Cs2K2OAt2 (space group I4/mmm, no. 139) | hybrid DFT (HSE06) | mean electron mass: 0.31 m_e